Simulation summary

alpha-GeTe (R3m), Se on Te's site by DD-RSH-CAM (remark: this method missed its lab check) => only stable charge 0.00 e
amorphous InGaZnO_x (In/Ga/Zn molar ratio 1/3/2), Zn atom (bonded to 4 O at 1.91 to 2.07 Å), quenched sample no. 7, free of defects by r2SCAN with semicore states (remark: such values missed their lab check; a learned potential made the glass) => quadrupole coupling C_Q of ⁶⁷Zn 25.1 MHz
gas-phase DEA channel TaO(NH$_2$)$_2$ + e⁻ → TaO(NH$_2$)⁻ + NH$_2$ by r2SCAN-D4//ωB97X-D3(BJ) (remark: not checked against measurements) => thermochemical threshold energy at 0 K 3.69 eV
gas-phase dissociative electron attachment e⁻ + Te(iPr)F → Te(iPr)⁻ + F by r2SCAN-D4//ωB97X-D3(BJ) (remark: not checked against measurements) => thermochemical threshold energy at 0 K 1.86 eV
PdY (Cmcm), (100) surface orientation, [001] transport direction, no grain boundaries, purely diffuse surface scattering by r2SCAN + a Boltzmann size-effect model (remark: not checked against measurements; its bulk resistivity comes from a calculation that missed its lab check) => square-wire resistivity at 295 K (5 nm wide) 23.7 μΩ cm, square-wire resistivity at 295 K (10 nm wide) 17.1 μΩ cm, square-wire resistivity at 295 K (20 nm wide) 13.8 μΩ cm
Σ17 (530)[001] symmetric tilt grain boundary in CsCl-type IrAl by LAK + Landauer transport (remark: the same calculation in r2SCAN missed its lab check on pure metals' clean boundaries) => specific resistance 11.8 fΩ m², mean electron reflection probability 77.0 %, Landauer conductance per area 0.06498 ×10¹⁵ S/m²
neutral Cl atom interacting with a neutral La atom in vacuum, ΔE = E$_{pair}$ − ΣE_atom, lowest electronic state identified by scalar-relativistic ωB97M-V (remark: not checked against measurements) => interaction energy (0.25 Å apart) 9847.1 eV, interaction energy (0.3 Å apart) 6443.6 eV, interaction energy (0.35 Å apart) 4334.1 eV, interaction energy (0.4 Å apart) 3040.2 eV, interaction energy (0.45 Å apart) 2209.0 eV, interaction energy (0.5 Å apart) 1649.0 eV
amorphous Al2O3 with 7.2 OH per nm², Br atom (no bond to the surface; accepting 3 H bonds from O) of reacted HBr (split into Br (with no bond to the surface) and H (on O)), coverage 0.90 per nm² by r2SCAN ΔSCF on r2SCAN+rVV10 geometries (remark: its lab check passed, but had no case like this; one small patch, and a learned potential made the glass; the surface is metastable, as it has a lower form; other products may be lower) => core-level Br 3d5/2 binding energy (from the vacuum level of the adsorbate-free surface, calibrated to one measured line) 73.51 eV
CuAu-I ordered InGaAs2 (P-4m2), Nb on Ga's site, net spin 1 μB at charge +1 and 2 μB at charge 0 by HSE06 (remark: such values missed their lab check) => emission width at 0 K (hole capture at charge 0) 0.12 eV
Al in place of one Rh atom 1.2 Å below the Rh(110) surface by r2SCAN+rVV10 on rescaled rev-vdW-DF2 geometries (remark: the same calculation in rev-vdW-DF2 missed its lab check on pure metals; reference state: run without spin, though it may be magnetic) => segregation energy (from the like site 5.2 Å deep, negative if this site is favored) -0.25 eV
Mo (Im-3m), (501) facet, unreconstructed (100) vicinal by r2SCAN+rVV10 on rescaled PBEsol geometries (remark: not checked against measurements) => surface energy 3.79 J/m2; vs experiment: Mo (Im-3m): mean surface energy = 1.96 J/m² (solid-vapor, at the melting point)
(100) surface of HfF$_4$, reaction Hf* + 4 F* + 3 H(Me2amd)(g) → Hf vacancy + HfF(Me2amd)3(g) + 3 HF(g) (Me2amd = N,N'-dimethylacetamidinate) at a top Hf atom (originally bonded to 6 F), simulation cell with a 1.52 nm² cross-section parallel to the surface by ωB97M-V//r2SCAN+rVV10 (remark: r2SCAN+rVV10 missed its lab check on which materials etch) => overall reaction energy per atom removed 4.77 eV
hydroxylated m-HfO$_2$(-111) with terminal and bridging OH coverages of 2.3 and 2.3 nm⁻², C atom (bonded to 3 H and N; one of 6 alike) of intact adsorbed SiH(NMe2)3, surface concentration Γ = 0.76 nm⁻² by r2SCAN ΔSCF on r2SCAN+rVV10 geometries (remark: its lab check passed, but had no case like this) => core-level C 1s binding energy (from the vacuum level of the adsorbate-free surface, calibrated to one measured line) 290.49 eV
a single Cu adatom on Ru(0001) by transition-state theory on PBEsol with r2SCAN+rVV10's prefactor (remark: the same calculation in r2SCAN+rVV10 missed its lab check on barriers; only a scale, as the barrier is under 3 kT) => rate per path of hopping in the easiest direction (250 °C) 1.2e+11 s⁻¹, rate per path of hopping in the easiest direction (400 °C) 2.2e+11 s⁻¹
amorphous indium gallium oxide with an atomic In:Ga ratio of 3:1, Ga atom (bonded to 4 O; 3.57 Å from the defect) at an O vacancy (charge +2; the missing O was bonded to 2 In and 1 Ga; nearest metals In at 2.4 Å, In at 2.5 Å, Ga at 3.0 Å, In at 3.2 Å and Ga at 3.4 Å) by HSE06 on r2SCAN geometries (remark: such values missed their lab check; a learned potential made the glass) => quadrupole coupling C_Q of ⁷¹Ga 14.9 MHz
Gd-doped polar orthorhombic ZrO$_2$ (Pca2₁) with Gd on 6.25% of cation sites and charge-compensating vacancies on 1.56% of O sites, epitaxially strained to the (001) plane of the polar phase at +3% biaxial strain, in its own lowest-energy orientation, single Zr$_{30}$Gd$_2$O$_{63}$ SQS by PBEsol (remark: not checked against measurements; 4f levels left out) => computed band gap (counting any defect levels) 3.49 eV
O adlayer on the mixed N/Ti-terminated TiN(100) surface, 1.07 nm² of surface per periodic cell by rev-vdW-DF2 (remark: not checked against measurements) => mean formation energy per adsorbate (0.9 per nm², against O2(g)) -3.04 eV, mean formation energy per adsorbate (3.7 per nm², against O2(g)) -2.79 eV, mean formation energy per adsorbate (5.6 per nm², against O2(g)) -2.56 eV
distorted, bare (100) slab of cubic TaN, F atom (bonded to Ta of the surface; F-surface Ta 1.88 Å) of reacted hexafluorobutadiene (split into C4F2 (on N and Ta) and 4 × F (on Ta)), surface concentration Γ = 0.65 nm⁻² by RPBE ΔSCF on r2SCAN+rVV10 geometries (remark: its lab check passed, but had no case like this; the thin slab distorts; the surface is metastable, as it has a lower form; the slab is probably too thin, so it may be 0.4 eV off; other products may be lower) => core-level F 1s binding energy (from the Fermi level, calibrated to one measured line) 684.60 eV
Gd-doped polar orthorhombic HfO$_2$ (Pca2₁) with Gd on 6.25% of cation sites and charge-compensating vacancies on 1.56% of O sites, zero external stress, random alloy modelled by one Hf$_{30}$Gd$_2$O$_{63}$ SQS by r2SCAN (remark: not checked against measurements) => Hill bulk modulus 210 GPa, Hill shear modulus 107 GPa
yttrium-doped wurtzite Zn$_{0.67}$Mg$_{0.33}$O (4.17% of the cation sites) with 2.08% compensating cation vacancies, zero external stress, random alloy modelled by one Zn$_{29}$Mg$_{16}$Y$_2$O$_{48}$ SQS by HSE06 (remark: this method missed its lab check) => computed band gap (counting any defect levels) 3.06 eV
F on O's site in amorphous In-Ga-Zn oxide (In:Ga:Zn = 1:4:1), at an O site originally bonded to Ga at 1.82 Å, Ga at 1.83 Å, Zn at 2.02 Å by HSE06 (remark: a learned potential made the glass; not checked against measurements; one site in one model) => reaction energy of filling the O vacancy (negative if favourable) (from ½F2, charge 0 when empty and +1 when filled, Fermi level at the conduction band minimum) -3.59 eV, reaction energy of filling the O vacancy (negative if favourable) (from ½F2, charge +2 when empty and +1 when filled, Fermi level at the conduction band minimum) -5.17 eV
amorphous InGaZnO4 of low density (4.75 g/cm³), In atom (bonded to 6 O; 3.96 Å from the defect) at an O vacancy (charge 0; the missing O was bonded to 1 In, 1 Ga and 2 Zn; nearest metals Zn at 2.1 Å, Ga at 2.2 Å, In at 2.3 Å, Zn at 2.4 Å and Zn at 3.0 Å) by HSE06 on r2SCAN geometries (remark: such values missed their lab check, which had only other elements; a learned potential made the glass) => quadrupole coupling C_Q of ¹¹⁵In 166 MHz
pseudomorphic Re on Ag(110), 1 monolayer by r2SCAN+rVV10 => work function 4.71 eV, shortest distance from the first layer to substrate Ag 2.78 Å, Bader charge per atom of the first layer 0.13 e, magnitude of the top layer's Hirshfeld spin moment per atom 2.31 μB, top layer's d-band centre relative to the Fermi level -0.55 eV
dangling bond on an N atom bonded to two Si, near the Si$_3$N$_4$–Si(111) interface, distance from interface 1 into the amorphous Si$_3$N$_4$: 0.8 Å by r2SCAN (remark: one site in one model; one charge is only metastable; a nearby site is lower; a lower state of another sort isn't counted; the same calculation in HSE06 missed its lab check) => transition level above valence band of Si (+1/0) -1.44 eV
initially clean NiAl(110) after adsorption of 4.3 Cl atoms per nm², simulation cell with a 0.92 nm² cross-section parallel to the surface by rev-vdW-DF2//r2SCAN+rVV10 (remark: r2SCAN+rVV10 missed its lab check on level shifts) => work function 4.99 eV, change in work function from the unmodified surface 0.10 eV
Ta (Im-3m), (210) facet, unreconstructed (110) vicinal by r2SCAN+rVV10 on rescaled PBEsol geometries (remark: not checked against measurements) => work function 4.22 eV; vs experiment: Ta (bcc, Im-3m): work function = 4.15 eV (polycrystal)
amorphous SiO$_2$ surface at a coverage of 4.1 OH per nm², F atom (bonded to Ti; accepting an H bond from O; one of 4 alike) of intact adsorbed TiF4, surface concentration Γ = 0.69 nm⁻² by PBEsol ΔSCF on r2SCAN+rVV10 geometries (remark: not checked against measurements; one small patch, and a learned potential made the glass; the surface is metastable, as it has a lower form) => core-level F 1s binding-energy shift (relative to F bonded to Ti in gaseous TiF4) -2.34 eV
hexagonal ZnO (P63mc) with Sn substituting for 6.25% of the Zn atoms (2.6×10²¹ cm⁻³), periodic dopants in the neutral charge state, lattice vectors of the r2SCAN-relaxed undoped host, spin-orbit effects omitted by HSE06 on r2SCAN geometries (remark: not checked against measurements) => computed mean energy of the impurity band in the gap (above the valence band edge) 1.72 eV, computed bottom of the impurity band in the gap (above the valence band edge) 0.92 eV, computed top of the impurity band in the gap (above the valence band edge) 2.00 eV, filling of the impurity band in the gap 100 %, share on Sn of the impurity band in the gap 29 %, share on Sn's neighbors of the impurity band in the gap 51 %
Ir$_3$Y$_5$ (P6$_3$/mcm), at the r2SCAN equilibrium geometry by PBEsol (remark: the structure isn't fully relaxed) => product ρλ of resistivity and mean free path (constant mean free path, along a) 33.8 ×10⁻¹⁶ Ω m², product ρλ of resistivity and mean free path (constant mean free path, along c) 24.8 ×10⁻¹⁶ Ω m², product ρλ of resistivity and mean free path (constant mean free path, from the conductivity's mean over directions) 30.1 ×10⁻¹⁶ Ω m²
O-adsorbed Al(110) (θ = 8.9 O/nm², initially adsorbate-free surface), reaction O(g) → O(surface), simulation cell with a 0.90 nm² cross-section parallel to the surface by r2SCAN+rVV10 (remark: this method missed its lab check; a rebuilt layer, which a real surface needn't reach) => mean reaction energy (from zero up to this coverage) -7.64 eV
the reaction TiH(CH3)Cl2* + H* → Ti(CH3)Cl2* + H2* on Al-terminated γ-TiAl(110) by RPBE//rev-vdW-DF2 (remark: the saddle is only one stage's, and another may be higher; DFT didn't follow the whole path) => activation barrier from the separately adsorbed reactants 1.45 eV
Y–O bond cleavage in YCl$_2$(H$_2$O)-OY(OH)$_2$(H$_2$O) (a cluster model of Y$_2$O$_3$) by F⁻ in aqueous solution, pathway with the entering group first bound to the metal, at 1 M etchant with 3 more explicit waters by ωB97M-V/C-PCM//B3LYP-D4 (remark: this method missed its lab check; the metal has fewer neighbors than in many solids, so may react far more easily than its film; the metal may hold too few waters; ωB97M-V's barriers on metals are below measured ones; forms with a further bridge, which can be much lower, were left out) => Gibbs energy barrier at 25 °C (largest rise from the reactants or any minimum reached first) 70.2 kJ/mol, log10 of the Eyring rate per bond in s⁻¹ (25 °C, 1 mol/L of etchant) 0.5